Within PBEsol at r2SCAN's lattice, Zr on Y's site next to interstitial H in cubic Y2O3 in Ia-3 (charge 0, C1 symmetry) is found to have an interatomic distance d_H–Y from the defect H, averaged over 4 adjacent Y atoms of 2.316 Å.